Computed values

vacuum-separated HfO2 (011) slab containing 8 cation planes and constructed from the non-centrosymmetric orthorhombic structure (space group Pca2_1), polar c axis, coverage of 3 NH3 per 37 Å² on each face
functional: one-shot HSE06 on r²SCAN+rVV10 orbitals and geometries
remark: not checked against measurements; includes the effect of the field from its faces' net charge; rough, as the bare film leaves this phase
energy change from the bare film (per NH3 taken up, negative if favorable): -0.570 eV

vacuum-separated Hf0.5Zr0.5O2 (110) slab containing 2 cation planes and constructed from the tetragonal structure (space group P42/nmc), hkl relative to a 3.6 Å × 3.6 Å × 5.2 Å cell, alternating Hf and Zr cation planes, each surface covered with 2 H2O per 26 Å² cell
functional: PBEsol on r²SCAN+rVV10 geometries
remark: the same calculation in r2SCAN+rVV10 missed its lab check; the bare film was held to its symmetry
energy change from the bare film (per H2O taken up, negative if favorable): -2.609 eV

vacuum-separated ZrO2 (001) slab containing 6 cation planes and constructed from the non-centrosymmetric orthorhombic structure (space group Pca2_1), polar c axis, 1 HF adsorbed on each surface per 27 Å² cell, surfaces labeled by the as-cut polarization
functional: r²SCAN+rVV10
remark: not checked against measurements; the film left that phase as it relaxed, and what it became depends on the search; rough, as the bare film leaves this phase
energy change from the bare film (per HF taken up, negative if favorable): -2.746 eV